First-principles data

Crystal & Case & Method & Remark & Enthalpy of dissolution per solute atom at saturation [eV] & Misfit volume ΔV [Å³ per solute atom] \\
\hline
D03 Fe$_{3}$Si & dilute As dopant & r²SCAN & it replaces Si & 0.59 & 2.9 \\